DFT results

| Formula | Space group | Functional | Density of states within about 0.2 eV of the Fermi level [states/eV per atom] |
|---|---|---|---|
| La-Sc-Ni-Sn compound LaScNi₂Sn₂ | P3̄m1, trigonal | HSE03 | 0.356 |